compound & system & method & remark & Ta 4f7/2 CLS relative to the substrate component [eV] & initial-state contribution to the Ta 4f7/2 core-level shift relative to the substrate peak [eV] & Ta 4f7/2 core-level shift from the substrate line (final-state part only) [eV] \\
\hline
bare cubic TaN(100), distorted & surface Ta atom (bonded to 5 N, and to N of the adsorbate; 0.5 Å below the adsorbate-free surface's top heavy atom; one of 3 alike) beside intact adsorbed Hf(NEtMe)4, coverage 0.65 per nm² & r2SCAN ΔSCF on r2SCAN+rVV10 geometries & its lab check passed, but had no case like this; the thin slab distorts; the surface is metastable, as it has a lower form; the slab is probably too thin, so it may be 0.4 eV off & -0.05 & -0.14 & 0.09 \\